reaction H2* + Cl* → HCl* + H* on Al-terminated RuAl(100) precovered with 5.6 Cl per nm², in-plane cell area 1.07 nm²; rev-vdW-DF2 (remark: the search may have missed a lower arrangement of the layer); H-H distance in the transition state (breaking bond): 2.08 Å; H-Cl distance in the transition state (forming bond): 1.33 Å; magnitude of the transition state's imaginary frequency (rigid slab): 349 cm-1; net Bader charge on the adsorbate in the transition state: -0.75 e; zero-point correction to the forward barrier: -0.02 eV
splitting of H2* into 2 H* on NiAl(110) terminated by both Al and Ni, with N(CH3)2 precoverage of 4.3 per nm², in-plane cell area 0.94 nm²; rev-vdW-DF2 (remark: the barrier may be far too high, as the path may not begin at the reactant's lowest pose); H-H distance in the transition state (breaking bond): 1.12 Å; magnitude of the transition state's imaginary frequency (rigid slab): 738 cm-1; net Bader charge on the adsorbate in the transition state: -0.22 e; zero-point correction to the forward barrier: 0.01 eV
the reaction H2* → 2 H* on Si-terminated IrSi(011) (axes b < a < c) precovered with 7.6 Si per nm², 1.57 nm² cell; rev-vdW-DF2; H-H distance in the transition state (breaking bond): 0.94 Å; magnitude of the transition state's imaginary frequency (rigid slab): 402 cm-1; net Bader charge on the adsorbate in the transition state: -0.27 e; zero-point correction to the forward barrier: -0.01 eV